Task: estimate the PET-OMat-S (machine-learned potential) result for Li4UO5 in I4/m.
Answer: atomic volume 10.2 Å³/atom